Within DFT (r2SCAN), Sn4ZnAu3Sr2 [P-4m2] is found to have a number of 5p electrons per tin atom in filled states of 3.3 and an E_F-referenced center of mass of the occupied Sn 5p partial DOS of -2.95 eV. CuLa2CsTeS3 [Cmcm] was studied in r2SCAN+rVV10, where its number of 5p electrons per cesium atom in filled states equals 6.0, its occupied Cs 5p band center relative to the valence band maximum equals -8.04 eV, its number of 5d electrons per lanthanum atom in filled states equals 1.9, its number of 4f electrons per lanthanum atom in filled states equals 0.2, its occupied La 4f band center relative to the valence band maximum equals -1.45 eV and its number of 3d electrons per copper atom in filled states equals 9.7. Within DFT (r2SCAN), SnCuLaS3 [P2_1/m] is found to have a number of 5d electrons per lanthanum atom in filled states of 1.8, a number of 4f electrons per lanthanum atom in filled states of 0.2, an occupied La 4f band center relative to the valence band maximum of -2.02 eV, a number of 3d electrons per copper atom in filled states of 9.7, an occupied Cu 3d band center relative to the valence band maximum of -2.04 eV and a number of 5s electrons per tin atom in filled states of 1.9. YBiFe6(BO3)8 [P2] was studied in r2SCAN+U, where its number of 3d electrons per iron atom in filled states equals 5.6, its occupied Fe 3d band center relative to the valence band maximum equals -5.94 eV, its number of 2p electrons per boron atom in filled states equals 1.0, its occupied B 2p band center relative to the valence band maximum equals -4.91 eV, its number of 2p electrons per oxygen atom in filled states equals 5.0 and its occupied O 2p band center relative to the valence band maximum equals -3.28 eV. Within r2SCAN+U, KCu4As3O12 [C2/c] is found to have a number of 4p electrons per arsenic atom in filled states of 1.2, an occupied As 4p band center relative to the valence band maximum of -4.87 eV, a number of 2p electrons per oxygen atom in filled states of 5.1 and an occupied O 2p band center relative to the valence band maximum of -2.72 eV. Ca9Sr2Ba [P4/mmm] was studied in DFT (r2SCAN), where its number of 5p electrons per barium atom in filled states equals 6.0 and its E_F-referenced center of mass of the occupied Ba 5p partial DOS equals -14.36 eV. Al3Pt2Y3 [Pnma] was studied in DFT (r2SCAN), where its number of 4d electrons per yttrium atom in filled states equals 2.0, its E_F-referenced center of mass of the occupied Y 4d partial DOS equals -2.09 eV, its number of 5d electrons per platinum atom in filled states equals 9.0, its E_F-referenced center of mass of the occupied Pt 5d partial DOS equals -3.89 eV, its number of 3p electrons per aluminum atom in filled states equals 2.3 and its E_F-referenced center of mass of the occupied Al 3p partial DOS equals -2.48 eV. Within DFT (r2SCAN), In5Pt3Sc2 [Cmc2_1] is found to have a number of 3d electrons per scandium atom in filled states of 1.7, an E_F-referenced center of mass of the occupied Sc 3d partial DOS of -2.01 eV, a number of 5d electrons per platinum atom in filled states of 9.0, an E_F-referenced center of mass of the occupied Pt 5d partial DOS of -3.54 eV, a number of 5s electrons per indium atom in filled states of 1.1 and an E_F-referenced center of mass of the occupied In 5s partial DOS of -6.08 eV. BaY2MnS5 [I4/mcm] was studied in DFT (r2SCAN), where its number of 5p electrons per barium atom in filled states equals 6.0, its occupied Ba 5p band center relative to the valence band maximum equals -12.55 eV, its number of 4d electrons per yttrium atom in filled states equals 1.8, its number of 3d electrons per manganese atom in filled states equals 5.4, its occupied Mn 3d band center relative to the valence band maximum equals -2.59 eV and its number of 3p electrons per sulfur atom in filled states equals 5.0. Within DFT (r2SCAN), TiYS3 [P2_1/c] is found to have a number of 4d electrons per yttrium atom in filled states of 1.8, a number of 3d electrons per titanium atom in filled states of 2.7, an E_F-referenced center of mass of the occupied Ti 3d partial DOS of -3.00 eV, a number of 3p electrons per sulfur atom in filled states of 4.7 and an E_F-referenced center of mass of the occupied S 3p partial DOS of -3.88 eV. Within r2SCAN+rVV10, CrGeON [P4/nmm] is found to have a number of 2p electrons per oxygen atom in filled states of 4.9, an E_F-referenced center of mass of the occupied O 2p partial DOS of -5.89 eV, a number of 2p electrons per nitrogen atom in filled states of 4.0 and an E_F-referenced center of mass of the occupied N 2p partial DOS of -5.12 eV. SrScP [P4/nmm] was studied in r2SCAN+rVV10, where its number of 3d electrons per scandium atom in filled states equals 2.0, its E_F-referenced center of mass of the occupied Sc 3d partial DOS equals -1.95 eV, its number of 3p electrons per phosphorus atom in filled states equals 4.4 and its E_F-referenced center of mass of the occupied P 3p partial DOS equals -3.21 eV. Within r2SCAN+rVV10, Au2BaTe2 [I4_1/amd] is found to have a number of 5p electrons per tellurium atom in filled states of 4.9 and an occupied Te 5p band center relative to the valence band maximum of -2.22 eV. Within DFT (r2SCAN), Mg2Ag2Zn15 [R-3m] is found to have a number of 4d electrons per silver atom in filled states of 9.9, an E_F-referenced center of mass of the occupied Ag 4d partial DOS of -5.46 eV, a number of 3d electrons per zinc atom in filled states of 10 and an E_F-referenced center of mass of the occupied Zn 3d partial DOS of -8.01 eV. ZnNiLa [Pnma] was studied in DFT (r2SCAN), where its number of 5d electrons per lanthanum atom in filled states equals 2.7, its E_F-referenced center of mass of the occupied La 5d partial DOS equals -2.14 eV, its number of 4f electrons per lanthanum atom in filled states equals 0.2, its E_F-referenced center of mass of the occupied La 4f partial DOS equals -1.39 eV, its number of 3d electrons per nickel atom in filled states equals 8.9 and its E_F-referenced center of mass of the occupied Ni 3d partial DOS equals -1.74 eV. Cs3Ba2NpSe6 [C2/m] was studied in r2SCAN+rVV10, where its number of 5p electrons per cesium atom in filled states equals 6.0, its occupied Cs 5p band center relative to the valence band maximum equals -8.19 eV, its number of 5p electrons per barium atom in filled states equals 6.0, its occupied Ba 5p band center relative to the valence band maximum equals -12.20 eV, its number of 6d electrons per neptunium atom in filled states equals 2.5 and its number of 5f electrons per neptunium atom in filled states equals 3.9.